Simulation summary

crystal & space group & case & theory & remark & result \\
\hline
InGaAsSb & P3m1, #156 & neutral arsenic-site vacancy (V(As)) (next to 1 Ga and 3 In), 32-atom cell & DFT (PBEsol) & doubtful & net spin moment of the cell 0.002 μB; largest spin moment on one atom 0.000 μB \\
lead tin fluoride & C2221, #20 & substitutional aluminum impurity at the tin site (Al(Sn)), 1 in 4 & DFT (PBEsol) & doubtful: the moment doesn't fit the electron count, so bands are partly filled on this k-mesh & net spin moment of the cell 0.704 μB; largest spin moment on one atom 0.034 μB \\
IrCo2NiAl4 & P4/mmm, #123 & substitutional zinc impurity at the nickel site (Zn(Ni)), 1 in 4 & DFT (PBEsol) & doubtful & net spin moment of the cell 3.611 μB \\
C & - & N substituting for C in a sheet, 1 in 32 & DFT (PBEsol) & doubtful & net spin moment of the cell 0.500 μB \\
double perovskite Ba2ScNbO6 & Fm-3m, #225 & substitutional hafnium impurity at the niobium site (Hf(Nb)), 1 in 4 & r2SCAN meta-GGA & doubtful & net spin moment of the cell 0.332 μB; largest spin moment on one atom 0.028 μB \\
NaLiGeTeO6 & R3, #146 & substitutional vanadium impurity at the germanium site, 1 in 4 & DFT (PBEsol) & - & net spin moment of the cell 0.999 μB; largest spin moment on one atom 0.841 μB \\
indium niobate & P2/c, #13 & substitutional tin impurity at the niobium site (Sn(Nb)), 1 in 4 & AM05+U & - & net spin moment of the cell 1 μB; largest spin moment on one atom 0.179 μB \\
In2ScN3 & Cmc21, #36 & neutral nitrogen-site vacancy (V(N)) (site 1 of 3), 24-atom cell & r2SCAN meta-GGA & doubtful: the moment doesn't fit the electron count, so bands are partly filled on this k-mesh & net spin moment of the cell 0.889 μB; largest spin moment on one atom 0.067 μB \\
gamma-silicon nitride & - & substitutional iron impurity at the silicon site (Fe(Si)) (6-fold site), 16.7% Fe & DFT (PBEsol) & - & net spin moment of the cell 2 μB; largest spin moment on one atom 1.721 μB \\
CsRbSCl6 & F-43m & V substituting for S, 1 in 4 & DFT (PBEsol) & - & net spin moment of the cell 1.001 μB; largest spin moment on one atom 1.000 μB \\
Hf3ZrO8 & Pmm2 & Nb substituting for Hf (site 2 of 2), 1 in 6 & DFT (PBEsol) & doubtful & net spin moment of the cell 1 μB \\
Zn2SeS & P3m1, #156 & substitutional iron impurity at the zinc site (Fe(Zn)) (next to 3 S and 1 Se), 1 in 16 & DFT (PBEsol) & - & net spin moment of the cell 4 μB; largest spin moment on one atom 3.106 μB \\
MgAlInTiN4 & P3m1 & neutral Mg vacancy, 32-atom cell & DFT (PBE) & doubtful: the moment doesn't fit the electron count, so bands are partly filled on this k-mesh & net spin moment of the cell 1.474 μB; largest spin moment on one atom 0.140 μB \\
Cd2Zn2S3Se & P3m1, #156 & neutral cadmium-site vacancy (V(Cd)) (site 1 of 2), 32-atom cell & r²SCAN+D3(BJ)-ATM & doubtful: the moment doesn't fit the electron count, so bands are partly filled on this k-mesh & net spin moment of the cell 1.556 μB; largest spin moment on one atom 0.233 μB \\
SnGeO4 & Pmn21, #31 & substitutional indium impurity at the tin site (In(Sn)), 1 in 4 & DFT (PBEsol) & doubtful & net spin moment of the cell 0.349 μB; largest spin moment on one atom 0.071 μB \\
Al3B5N8 & Cm, #8 & substitutional carbon impurity at the nitrogen site (C(N)) (site 4 of 6), 1 in 16 & DFT (PBEsol) & doubtful & net spin moment of the cell 0.500 μB; largest spin moment on one atom 0.143 μB \\
phoenicochroite (CrPb2O5) & - & neutral hydrogen at an interstitial site (H(i)), 32-atom cell & r2SCAN meta-GGA & - & net spin moment of the cell 1 μB \\
calcite-type sodium nitrate & - & substitutional zinc impurity at the sodium site (Zn(Na)), 1 in 8 & revTPSS & doubtful: the moment doesn't fit the electron count, so bands are partly filled on this k-mesh & net spin moment of the cell 0.899 μB; largest spin moment on one atom 0.069 μB \\
HgSb2O6 & P-31m, #162 & substitutional silicon impurity at the antimony site (Si(Sb)), 1 in 6 & DFT (PBE) & - & net spin moment of the cell 0.999 μB; largest spin moment on one atom 0.087 μB \\
Al6As2PSb3 & P31m & neutral As vacancy, 36-atom cell & DFT-LDA & doubtful & net spin moment of the cell 0.000 μB; largest spin moment on one atom 0.000 μB \\
zinc blende indium arsenide & F-43m, #216 & neutral arsenic self-interstitial (As(i)), 32-atom cell & r2SCAN meta-GGA & - & net spin moment of the cell 0.926 μB; largest spin moment on one atom 0.167 μB \\
gallium selenide & - & substitutional arsenic impurity at the selenium site (As(Se)) in a sheet, 1 in 18 & r2SCAN meta-GGA & - & net spin moment of the cell 1 μB; largest spin moment on one atom 0.243 μB \\
titanium orthosilicate & P2, #3 & substitutional aluminum impurity at the titanium site (Al(Ti)) (site 2 of 2), 1 in 6 & DFT (PBE) & - & net spin moment of the cell 1 μB; largest spin moment on one atom 0.113 μB \\
Ba2ZrTiO6 & Fm-3m, #225 & neutral titanium-site vacancy (V(Ti)), 40-atom cell & PBE+U & doubtful: the moment doesn't fit the electron count, so bands are partly filled on this k-mesh & net spin moment of the cell 3.33 μB; largest spin moment on one atom 0.450 μB \\